DFT results

Task: estimate the ωB97X-D3(BJ) result for gaseous GaMe(OiPr)⁺ (singlet, cation of: isopropoxo(methyl)gallium).
Answer: Hirshfeld charge on the Ga atom 0.85 e, Hirshfeld charge on the methyl ligand 0.11 e and Hirshfeld charge on the isopropoxo ligand 0.04 e

Q: What does ωB97X-D3(BJ) give for gaseous GaMe2Br⁺ (doublet, cation of: bromodimethylgallium)?
A: The Hirshfeld charge on the Ga atom is 0.64 e, the least positive Hirshfeld charge on one methyl ligand is 0.08 e, the most positive Hirshfeld charge on one methyl ligand is 0.27 e, the Hirshfeld charge on the Br atom is 0.01 e, the Hirshfeld spin population on the Ga atom is 0.13 and the lowest Hirshfeld spin population on one methyl ligand is 0.10.

Q: What does ωB97X-D3(BJ) give for gaseous GaBr3(C2H4)⁻ (doublet, anion of: tribromo(ethylene)gallium)?
A: The Hirshfeld charge on the Ga atom is 0.30 e, the Hirshfeld charge on each Br atom is -0.33 e, the Hirshfeld charge on the ethylene ligand is -0.29 e, the Hirshfeld spin population on the Ga atom is 0.08, the Hirshfeld spin population on each Br atom is 0.01 and the Hirshfeld spin population on the ethylene ligand is 0.87.

Q: What does ωB97X-D3(BJ) give for gaseous GaEt2⁻ (singlet, anion of: diethylgallium)?
A: The Hirshfeld charge on the Ga atom is -0.17 e and the Hirshfeld charge on each ethyl ligand is -0.41 e.

Task: estimate the ωB97X-D3(BJ) result for gaseous GaCl2(PH3)⁺ (singlet, cation of: dichloro(phosphine)gallium).
Answer: Hirshfeld charge on the Ga atom 0.58 e, Hirshfeld charge on each Cl atom -0.08 e and Hirshfeld charge on the phosphine ligand 0.58 e

Q: What does ωB97X-D3(BJ) give for gaseous GaH2(NEtMe)⁺ (doublet, cation of: (ethylmethylamido)dihydridogallium)?
A: The Hirshfeld charge on the Ga atom is 0.58 e, the Hirshfeld charge on each lone H on the central Ga is -0.07 e, the Hirshfeld charge on the ethylmethylamido ligand is 0.55 e, the Hirshfeld spin population on the Ga atom is 0.02, the Hirshfeld spin population on each lone H on the central Ga is 0.01 and the Hirshfeld spin population on the ethylmethylamido ligand is 0.95.

Task: estimate the ωB97X-D3(BJ) result for gaseous GaH3(NH3) (name: amminetrihydridogallium).
Answer: Hirshfeld charge on the Ga atom 0.19 e, Hirshfeld charge on each lone H on the central Ga -0.16 e and Hirshfeld charge on the ammine ligand 0.29 e

Q: What does ωB97X-D3(BJ) give for gaseous Ga(OAc)2 (name: bis(acetato)gallium)?
A: The Hirshfeld charge on the Ga atom is 0.44 e, the Hirshfeld charge on each acetato ligand is -0.22 e, the Hirshfeld spin population on the Ga atom is 0.75 and the Hirshfeld spin population on each acetato ligand is 0.12.

Q: What does ωB97X-D3(BJ) give for gaseous GaBr2⁺ (singlet, cation of: gallium dibromide)?
A: The Hirshfeld charge on the Ga atom is 0.76 e and the Hirshfeld charge on each Br atom is 0.12 e.

Q: What does ωB97X-D3(BJ) give for gaseous Ga(acac)3⁺ (doublet, cation of: tris(acetylacetonato)gallium)?
A: The Hirshfeld charge on the Ga atom is 0.55 e, the least positive Hirshfeld charge on one acetylacetonato ligand is -0.05 e, the most positive Hirshfeld charge on one acetylacetonato ligand is 0.53 e, the Hirshfeld spin population on the Ga atom is 0.01, the lowest Hirshfeld spin population on one acetylacetonato ligand is 0.00 and the highest Hirshfeld spin population on one acetylacetonato ligand is 0.98.

Task: estimate the ωB97X-D3(BJ) result for gaseous Ga(iPr)⁺ (doublet, cation of: isopropylgallium).
Answer: Hirshfeld charge on the Ga atom 0.69 e, Hirshfeld charge on the isopropyl ligand 0.31 e, Hirshfeld spin population on the Ga atom 0.35 and Hirshfeld spin population on the isopropyl ligand 0.65

Q: What does ωB97X-D3(BJ) give for gaseous GaF3(thf) (name: trifluoro(tetrahydrofuran)gallium)?
A: The Hirshfeld charge on the Ga atom is 0.62 e, the least positive Hirshfeld charge on one F atom is -0.33 e, the most positive Hirshfeld charge on one F atom is -0.32 e and the Hirshfeld charge on the tetrahydrofuran ligand is 0.35 e.

Task: estimate the ωB97X-D3(BJ) result for gaseous Ga(SiCl3)Cl2⁺ (doublet, cation of: dichloro(trichlorosilyl)gallium).
Answer: Hirshfeld charge on the Ga atom 0.55 e, Hirshfeld charge on the trichlorosilyl ligand 0.53 e, Hirshfeld charge on each lone Cl on the central Ga -0.04 e, Hirshfeld spin population on the Ga atom 0.23, Hirshfeld spin population on the trichlorosilyl ligand 0.56 and Hirshfeld spin population on each lone Cl on the central Ga 0.1

Q: What does ωB97X-D3(BJ) give for gaseous GaMe2(NCO) (name: (isocyanato)dimethylgallium)?
A: The Hirshfeld charge on the Ga atom is 0.61 e, the Hirshfeld charge on each methyl ligand is -0.13 e and the Hirshfeld charge on the isocyanato ligand is -0.35 e.

Q: What does ωB97X-D3(BJ) give for gaseous GaCl(OMe) (name: chloro(methoxo)gallium)?
A: The Hirshfeld charge on the Ga atom is 0.45 e, the Hirshfeld charge on the Cl atom is -0.22 e, the Hirshfeld charge on the methoxo ligand is -0.22 e, the Hirshfeld spin population on the Ga atom is 0.69, the Hirshfeld spin population on the Cl atom is 0.14 and the Hirshfeld spin population on the methoxo ligand is 0.16.

Q: What does ωB97X-D3(BJ) give for gaseous GaO⁺ (triplet, cation of: gallium monoxide)?
A: The Hirshfeld charge on the Ga atom is 1.01 e, the Hirshfeld charge on the O atom is -0.01 e, the Hirshfeld spin population on the Ga atom is 0.64 and the Hirshfeld spin population on the O atom is 1.36.